Compound	Space group	Case	Theory	Near-Fermi-level density of states (DOS, window half-width ≈ 0.4 eV) [states/eV per atom]
bismuth oxytelluride (Bi2O2Te)	I4/mmm, No. 139	-	SOGGA	0.075
α-ditantalum carbide	-	Si replacing C, 1 in 9	rev-vdW-DF2	0.336